Calculated properties

Task: estimate the DFT (PBEsol) result for the band of the Ge-Si stretch of SiH bonded to two Cl and Ge (mixed with the motion of the slab's own bonds; one mode per cell) at the reacting site after the step SiH2Cl2(g) → SiHCl2* + H* (at the two atoms of one dimer (bare Si and bare Ge)) on clean, 2×1-reconstructed (001) face of silicon (2.4 nm² supercell) (remark: the product may have lower forms).
Answer: average length of the stretching bonds 2.367 Å

Q: What does r²SCAN+rVV10 give for the band of the O-H stretch of OH bonded to Si (3 modes per cell) at the reacting site before the step O-H* + HfCl4 → O-HfCl3* + HCl on α-cristobalite SiO2(101) with a single-silanol density of 4.9 nm⁻² (1.6 nm² supercell)?
A: The average length of the stretching bonds is 0.964 Å and the interatomic force constant along the bond axis, from the Cartesian Hessian is 48.9 eV/Å².